Crystal & Space group & Functional & Result \\
\hline
In1 La1 S4 Sr1 & Pnma & r2SCAN+rVV10 & energy above competing phases 38 meV/atom \\
Ba1 Ga1 La1 N3 Ta1 & Cmcm & r2SCAN meta-GGA & energy above competing phases 10 meV/atom; states at Fermi level 0.10 per eV per atom \\